La6Mg5Ga (space group Cmmm), (001) surface, ending in 3 La over Mg2Ga
functional: r2SCAN
work function: 2.79 eV

Na2MgSi5O12 pyroxene, vacant O site (Va_O), site 4g at 0.32 0.02 0.62, in the growth that favours it most
functional: r2SCAN with HSE06 band edges
formation energy with Fermi level at valence band top (charge +2): -5.73 eV
formation energy with Fermi level at valence band top (charge +1): -1.30 eV
formation energy with Fermi level at valence band top (charge 0): 1.76 eV
formation energy with Fermi level at valence band top (charge -1): 7.93 eV
formation energy with Fermi level at valence band top (charge -2): 14.54 eV

Cu2ZnSnSeS3 (space group #1), Li substituting for Zn (Li_Zn), in the growth that favours it most
functional: r2SCAN with HSE06 band edges
formation energy with Fermi level in mid gap: 0.20 eV

Co6GaAl5 (space group #65), (021)-oriented surface, terminated by a half-occupied layer of Ga, with Co beneath
functional: r2SCAN
moment within spheres of topmost atoms (Co): 1.68 μB

monoclinic aluminium niobate (space group #12), vacant Nb site (Va_Nb)
functional: r2SCAN with HSE06 band edges
unpaired electrons (charge +3): 2
unpaired electrons (charge +2): 1
unpaired electrons (charge 0): 1
unpaired electrons (charge -1): 2
unpaired electrons (charge -2): 1
unpaired electrons (charge -3): 0.00

Nd10S19 (space group #86), F substituting for S (F_S), site 8g at 0.05 0.15 0.56, in the growth that favours it most
functional: r2SCAN with HSE06 band edges
formation energy with Fermi level in mid gap: 1.29 eV

BaLaAuSeS2 (space group #63)
functional: r2SCAN+rVV10 with HSE06 band edges
p type limit above valence band: 0.09 eV
n type limit below conduction band: 1.21 eV

Ta5Ge3 (space group I4/mcm), (112) surface, ending in Ge over 2 Ta
functional: r2SCAN
work function: 4.41 eV

Ca3SiO (space group Imma), neutral Ca vacancy, site 8g at 0.25 0.52 0.25, Ca-rich
functional: r2SCAN
unrelaxed formation energy: 2.79 eV
change of net moment: 0.0 μB

wurtzite-derived beta-copper(I) gallium oxide, (010)-oriented surface, O-terminated, with CuGa beneath, from the bulk band edges
functional: HSE06
electron affinity: 5.14 eV

Ba0.238Pb0.762TiO3 (space group P4mm), random alloy
functional: r2SCAN
volume: 13.1 Å³ per atom

SrRu2Ge2 (space group #139), (101)-oriented surface, Ge-terminated, with Ru beneath
functional: r2SCAN
work function: 4.52 eV